First-principles data

DFT (PBEsol) predicts that Sc5Fe4Cu (space group #123) has a D(E) averaged from about 0.2 eV below to about 0.2 eV above EF of 1.056 states/eV per atom, a spin polarization ratio near the Fermi energy of -45.24 % and a maximum local spin moment of 1.048 μB. DFT-LDA gives 3R-NbS2 (space group R3m) (at 2 GPa) a D(E) averaged from about 0.2 eV below to about 0.2 eV above EF of 0.856 states/eV per atom and an average Fermi velocity of 2.664 10⁵ m/s. PET-OMat-S (machine-learned potential) gives YMnFeSi2 (space group F222) (F222 order) a mean atomic volume of 15.3 Å³ per atom. r2SCAN+D3(BJ)-ATM gives C16H4Cl4N4 (space group #2) (+1% biaxial strain in the (010) plane, other dimensions held) (remark: doubtful) a hole effective mass (harmonic mean over directions) of 1.356 mₑ. PET-OMat-S (machine-learned potential) predicts that ullmannite-type IrBiS (-2.4% uniaxial strain along [001]) has a strain energy of 7.717 meV/atom and a σ_uniaxial (tensile > 0) of -5.197 GPa. DFT (r2SCAN) predicts that Nb6CoPt (space group #200) has a formation energy of -0.26 eV/atom. DFT (r2SCAN) gives VCrB2 (space group #8) a D(E) averaged from about 0.4 eV below to about 0.4 eV above EF of 0.515 states/eV per atom and a total energy with respect to the C2/m-ordered phase of -2.758 meV/atom. hybrid DFT (HSE06) predicts that Pb2S3 (space group P21/c) has a mean atomic volume of 25.8 Å³ per atom. rev-vdW-DF2 predicts that AgGaSe2 (space group #72) has a CBM effective mass of 0.34 mₑ. DFT (PBEsol) gives Ge4Si7C (space group #6) a formation energy of 0.16 eV/atom. PET-OMat-S (machine-learned potential) gives W3Pt (space group #223) (on the lattice of V3Pt) a bulk modulus of 531 GPa. GW (G₀W₀@r2SCAN) gives C22H24S2 (space group #2) (at 1.5 GPa) a theoretical VBM–CBM gap of 4.30 eV.